With DD-r2SCANH with spin-orbit coupling, we obtain for chalcopyrite AgInS2 a difference between the lowest direct and fundamental band gaps (E_dir − E_g) in DD-r2SCANH of 0.00 eV.

Calculations on ZrVO [P4/nmm] with DFT-r2SCAN (remark: the magnetic order is undecided) yield a maximum local magnetic moment of 0.44 μ_B, a magnetization of 0.00 T, an abs(P(E_F)) of 0.00 % and a magnetic energy difference ΔE = E_other − E_FM (lowest-energy other order) of -0.9 meV per magnetic atom.

With DFT-r2SCAN, we obtain for tetragonal CoGe2 [I4/mcm] a bulk modulus K of 144 GPa.

With DFT (LDA), we obtain for tetragonal WReAl2Ge2 [P4mm] a volumetric mass density of 11.09 g cm⁻³, a signed distance to the hull of all other phases (positive above) of 30 meV per atom and a DOS at the Fermi level of 0.26 per eV per atom.

Calculations on cubic BaAgAsS3 [P2_13] with DFT-r2SCAN yield an enthalpy of formation of -0.98 eV atom⁻¹.

With DFT-HSE06, we obtain for orthorhombic Cd2TeO5 [Cmcm] a calculated lowest direct bandgap of 2.40 eV, a calculated band gap including spin-orbit coupling of 2.40 eV, a volumetric mass density of 6.21 g cm⁻³ and a signed distance to the hull of all other phases (positive above) of 35 meV per atom.

With DFT-r2SCAN, we obtain for rhombohedral Li3Ga4AsTe6 [R3] a bulk modulus K of 36 GPa.

With r2SCAN+U, we obtain for Sr16Cr7SnW8O48 [R3] an average volume per atom of 12.3 Å³ per atom.

Calculations on AgCuReCl6 [R3] with r2SCAN+rVV10 yield a volumetric mass density of 4.75 g cm⁻³, a signed distance to the hull of all other phases (positive above) of 37 meV per atom and a crystal binding energy relative to isolated atoms of 3.36 eV atom⁻¹.

Calculations on tetragonal PdGe [P4/nmm] with DFT-PBEsol yield a net spin moment of 0.00 Bohr magnetons per atom.

Calculations on orthorhombic CaTh(PO4)2 [Pmmn] with DFT-r2SCAN yield an average volume per atom of 13.1 Å³ per atom.

Calculations on the (101) facet of orthorhombic Ni3B [Pnma] (non-spin-polarized) with r2SCAN+rVV10 yield a surface formation energy of 2.83 J/m².